DFT results

With HSE06, we obtain for tetragonal Ba<sub>2</sub>As [I4/mmm] (biaxially strained by +3% in the (100) plane) a calculated electronic band gap of 0.00 eV.

Calculations on orthorhombic Sc<sub>4</sub>AsSe<sub>3</sub> [Cmmm] with HSE06 yield a N(E) within ~0.2 eV of E<sub>F</sub> of 0.411 states/eV per atom, a Hill shear modulus of 51.29 GPa, a Young's modulus (Voigt–Reuss–Hill average) of 128.7 GPa, a polycrystalline Poisson's ratio ν (Hill average) of 0.254, an aggregate compressional wave velocity V<sub>P</sub> of 5.560 km s⁻¹ and a v<sub>t</sub> (polycrystal) of 3.192 km s⁻¹.